Computed values

PET-OMat-S (machine-learned potential) gives VCr7 (I4/mmm) a formation energy of -0.03 eV per atom.

PET-OMAD-S (machine-learned potential) gives Li3YP2 (P-3m1) a C44 of 52.28 GPa, a νH of 0.180, a longitudinal sound velocity vl (polycrystalline) of 6.592 km/s, a speed of sound (shear waves, polycrystal) of 4.118 km/s and a Debye characteristic temperature from elastic data of 540.5 K.

BEEF-vdW gives Hf2ZrTiS4Se4 (C2/m) an average volume per atom of 25.2 A^3/atom.

DFT-HSE06 predicts that LiCu2BiS4 (I-42m) (+1.5% biaxial strain in the (001) plane, other dimensions held) has a softest optical mode frequency at q = 0 (negative if unstable) of 70.84 cm⁻¹.

rSCAN predicts that KGaSi (P63/mmc) has an average volume per atom of 27.1 A^3/atom.

DFT (LDA) predicts that W6GeSi (Pm-3) has a formation energy of 0.02 eV per atom.

PET-OMat-S (machine-learned potential) gives Mg3HfPd4 (P4/mmm) a C44 of 50.45 GPa and a νH of 0.397.

DFT-PBEsol gives FeNiAl2 (P4/mmm) a theoretical band gap of 0.00 eV.

PBEsol+DMFT predicts that CoNiAg4 (P4/mmm) (keeping the CoNiCu4 lattice) has a theoretical band gap of 0.00 eV.

MACE-MPA-0 (machine-learned potential) predicts that Sc3RhIn2 (P4/mmm) has an average volume per atom of 20.7 A^3/atom.

DFT-HSE06 predicts that Cd5MgS4Te2 (Pmm2) has a theoretical band gap of 1.59 eV.

rVV10 gives LaInSe2 (R3m) (on the lattice of YInSe2) a theoretical smallest direct gap of 1.248 eV.

PET-OMat-S (machine-learned potential) predicts that K2ZnO2 (I4/mmm) has a C11 of 36.69 GPa, a C12 of 18.05 GPa, a C13 of 19.25 GPa, a C33 of 79.49 GPa and a C44 of -2.50 GPa.

DFT-r2SCAN predicts that Mn3Pt2 (P4/mmm) (-1% uniaxial deformation along [100]) (remark: not the ground state) has a theoretical band gap of 0.00 eV.

MACE-MPA-0 (machine-learned potential) gives CuAu2AsS4 (I-42m) (keeping the CuAu2AsSe4 lattice) a softest optical mode frequency at q = 0 (negative if unstable) of -69.63 cm⁻¹.

r²SCAN+SOC predicts that Co2RuSi2 (I4/mmm) (biaxial ε∥ = +2%, (001) plane) has a DOS within ~0.2 eV of EF of 0.527 states/eV per atom, a maximum site-projected spin moment of 1.330 Bohr magnetons and a max. abs. orbital moment on a single atom of 0.041 Bohr magnetons.